Computed values

At the ωB97M-V//ωB97X-D3(BJ) level, gaseous Fe(CO)4(PF3) (name: tetracarbonyl(trifluorophosphine)iron) (remark: the ion is at best metastable) shows a C 2p share of the extra electron's orbital in the relaxed anion of 33 %, a Fe 3d share of the extra electron's orbital in the relaxed anion of 31 %, a O 2p share of the extra electron's orbital in the relaxed anion of 19 %, a C 2s share of the extra electron's orbital in the relaxed anion of 10 %, a share of the extra electron's orbital in the relaxed anion that lies outside the free atoms' occupied shells of 4 % and a root-mean-square radius of the extra electron's orbital in the relaxed anion of 1.8 Å.
At the ωB97M-V//ωB97X-D3(BJ) level, gaseous Fe(CO)3(py) (name: tricarbonyl(pyridine)iron) (remark: spin-contaminated) shows a C 2p share of the extra electron's orbital in the relaxed anion of 68 %, a N 2p share of the extra electron's orbital in the relaxed anion of 19 %, a Fe 3d share of the extra electron's orbital in the relaxed anion of 8 %, a share of the extra electron's orbital in the relaxed anion that lies outside the free atoms' occupied shells of 4 % and a root-mean-square radius of the extra electron's orbital in the relaxed anion of 2.2 Å.